Calculated properties

According to r2SCAN+SOC, the tetragonal Au2Ag(001) surface in I4/mmm (film 6.1 angstroms in thickness) (remark: doubtful) has a WF of 5.01 eV.
According to PBEsol, a (10-10) slab of HfZr2C3 (≈11-Å-thick layer, film plane {211} in the underlying cubic frame, outermost C exchanged for Ge) has a WF of 4.66 eV.
According to r²SCAN, the cubic MgNbCo2(110) surface in Fm-3m (film 6.3 angstroms in thickness) has a WF of 4.36 eV.
According to r2SCAN+SOC, the tetragonal TiPd5Cu2(100) surface in I4/mmm (film 9.8 angstroms in thickness) has a WF of 4.64 eV.